{"formula": "Ti2Ge3Si", "sg": "C2221", "case": "at 600 K", "xc": "r²SCAN", "remark": "metallic, and in good metals electrons carry most of the heat; by r2SCAN, their part is 53 W/(m K) at 300 K; the lattice part leaves out scattering by electrons, so may be too high", "κph ∥ a [W m-1 K-1]": 3.2, "b-axis lattice thermal conductivity [W m-1 K-1]": 3.7, "c-axis lattice thermal conductivity [W m-1 K-1]": 5.2}
{"formula": "Bi₂ErO₄Cl", "sg": "P4/mmm, #123", "case": "at 600 kelvin", "xc": "r²SCAN", "phonon thermal conductivity [W m-1 K-1]": 3.2, "lattice thermal conductivity without isotope scattering [W m-1 K-1]": 3.2, "lattice thermal conductivity κL for 100 nm grains [W m-1 K-1]": 2.7, "phononic thermal diffusivity [mm²/s]": 1.3, "isochoric heat capacity Cv [MJ/(m³ K)]": 2.40, "anharmonic phonon linewidth as a percentage of phonon frequency (weighted by heat capacity)": 6.5}
{"formula": "perovskite ZrLaO₂N", "case": "at 300 kelvin", "xc": "r²SCAN", "phonon thermal conductivity [W m-1 K-1]": 3.6, "lattice thermal conductivity without isotope scattering [W m-1 K-1]": 3.6, "lattice thermal conductivity κL for 100 nm grains [W m-1 K-1]": 2.7, "phononic thermal diffusivity [mm²/s]": 1.5, "isochoric heat capacity Cv [MJ/(m³ K)]": 2.40, "anharmonic phonon linewidth as a percentage of phonon frequency (weighted by heat capacity)": 3.6}
{"formula": "TiCrZnS₄", "sg": "Imma, #74", "case": "at 300 kelvin", "xc": "r²SCAN", "κph ∥ a [W m-1 K-1]": 11, "b-axis lattice thermal conductivity [W m-1 K-1]": 12, "c-axis lattice thermal conductivity [W m-1 K-1]": 12}
{"formula": "Th₃P₄", "sg": "I-43d, #220", "case": "at 600 kelvin", "xc": "r²SCAN", "phonon thermal conductivity [W m-1 K-1]": 2.2, "lattice thermal conductivity without isotope scattering [W m-1 K-1]": 2.2, "lattice thermal conductivity κL for 100 nm grains [W m-1 K-1]": 1.7, "phononic thermal diffusivity [mm²/s]": 1.3, "isochoric heat capacity Cv [MJ/(m³ K)]": 1.74, "anharmonic phonon linewidth as a percentage of phonon frequency (weighted by heat capacity)": 2.4}
{"formula": "Ru₂ZnO₆", "sg": "P321, #150", "case": "at 300 kelvin", "xc": "r²SCAN", "κph ∥ a [W m-1 K-1]": 10, "b-axis lattice thermal conductivity [W m-1 K-1]": 10, "c-axis lattice thermal conductivity [W m-1 K-1]": 12}
{"formula": "CrAgTeO₆", "sg": "Cc, #9", "case": "at 600 kelvin", "xc": "r²SCAN", "phonon thermal conductivity [W m-1 K-1]": 2.9, "lattice thermal conductivity without isotope scattering [W m-1 K-1]": 2.9, "lattice thermal conductivity κL for 100 nm grains [W m-1 K-1]": 2.5, "phononic thermal diffusivity [mm²/s]": 0.92, "isochoric heat capacity Cv [MJ/(m³ K)]": 3.18, "anharmonic phonon linewidth as a percentage of phonon frequency (weighted by heat capacity)": 3.3}
{"formula": "SrBa₃Te₄", "sg": "Cmmm, #65", "case": "at 300 kelvin", "xc": "r²SCAN+rVV10", "phonon thermal conductivity [W m-1 K-1]": 6.1, "lattice thermal conductivity without isotope scattering [W m-1 K-1]": 6.2, "lattice thermal conductivity κL for 100 nm grains [W m-1 K-1]": 4.1, "phononic thermal diffusivity [mm²/s]": 6.2, "isochoric heat capacity Cv [MJ/(m³ K)]": 0.98, "anharmonic phonon linewidth as a percentage of phonon frequency (weighted by heat capacity)": 0.94}
{"formula": "Ba3MnS5", "sg": "I4/mcm", "case": "at 300 K", "xc": "r²SCAN+rVV10", "κph ∥ a [W m-1 K-1]": 0.79, "b-axis lattice thermal conductivity [W m-1 K-1]": 0.79, "c-axis lattice thermal conductivity [W m-1 K-1]": 0.80}
{"formula": "BaPd2S4", "sg": "P21/m", "case": "at 300 K", "xc": "r²SCAN", "phonon thermal conductivity [W m-1 K-1]": 2.8, "lattice thermal conductivity without isotope scattering [W m-1 K-1]": 2.8, "lattice thermal conductivity κL for 100 nm grains [W m-1 K-1]": 2.0, "phononic thermal diffusivity [mm²/s]": 1.7, "isochoric heat capacity Cv [MJ/(m³ K)]": 1.67, "anharmonic phonon linewidth as a percentage of phonon frequency (weighted by heat capacity)": 1.5}
{"formula": "CrPSeS₃", "sg": "C2/m, #12", "case": "at 600 kelvin", "xc": "r²SCAN+rVV10", "κph ∥ a [W m-1 K-1]": 6.3, "b-axis lattice thermal conductivity [W m-1 K-1]": 4.5, "c-axis lattice thermal conductivity [W m-1 K-1]": 0.81}
{"formula": "AlBiSr₂S₅", "sg": "Cmc2₁, #36", "case": "at 600 kelvin", "xc": "r²SCAN", "phonon thermal conductivity [W m-1 K-1]": 0.83, "lattice thermal conductivity without isotope scattering [W m-1 K-1]": 0.83, "lattice thermal conductivity κL for 100 nm grains [W m-1 K-1]": 0.75, "phononic thermal diffusivity [mm²/s]": 0.50, "isochoric heat capacity Cv [MJ/(m³ K)]": 1.65, "anharmonic phonon linewidth as a percentage of phonon frequency (weighted by heat capacity)": 6.4}
{"formula": "Al₂Mg₂Se₄S", "sg": "P-3m1, #164", "case": "at 600 kelvin", "xc": "r²SCAN+rVV10", "phonon thermal conductivity [W m-1 K-1]": 2.6, "lattice thermal conductivity without isotope scattering [W m-1 K-1]": 2.6, "lattice thermal conductivity κL for 100 nm grains [W m-1 K-1]": 2.1, "phononic thermal diffusivity [mm²/s]": 1.4, "isochoric heat capacity Cv [MJ/(m³ K)]": 1.80, "anharmonic phonon linewidth as a percentage of phonon frequency (weighted by heat capacity)": 5.3}
{"formula": "Pd₂NiAgO₆", "sg": "C2/m, #12", "case": "at 600 kelvin", "xc": "r²SCAN+U", "phonon thermal conductivity [W m-1 K-1]": 3.2, "lattice thermal conductivity without isotope scattering [W m-1 K-1]": 3.2, "lattice thermal conductivity κL for 100 nm grains [W m-1 K-1]": 3.0, "phononic thermal diffusivity [mm²/s]": 1.1, "isochoric heat capacity Cv [MJ/(m³ K)]": 2.92, "anharmonic phonon linewidth as a percentage of phonon frequency (weighted by heat capacity)": 4.0}
{"formula": "zuktamrurite (FeP₂)", "case": "at 300 kelvin", "xc": "r²SCAN", "phonon thermal conductivity [W m-1 K-1]": 79, "lattice thermal conductivity without isotope scattering [W m-1 K-1]": 83, "lattice thermal conductivity κL for 100 nm grains [W m-1 K-1]": 44, "phononic thermal diffusivity [mm²/s]": 30, "isochoric heat capacity Cv [MJ/(m³ K)]": 2.64, "anharmonic phonon linewidth as a percentage of phonon frequency (weighted by heat capacity)": 0.17}
{"formula": "MgZrB₂O₆", "sg": "R-3, #148", "case": "at 600 kelvin", "xc": "r²SCAN", "phonon thermal conductivity [W m-1 K-1]": 4.6, "lattice thermal conductivity without isotope scattering [W m-1 K-1]": 4.8, "lattice thermal conductivity κL for 100 nm grains [W m-1 K-1]": 3.8, "phononic thermal diffusivity [mm²/s]": 1.3, "isochoric heat capacity Cv [MJ/(m³ K)]": 3.54, "anharmonic phonon linewidth as a percentage of phonon frequency (weighted by heat capacity)": 2.7}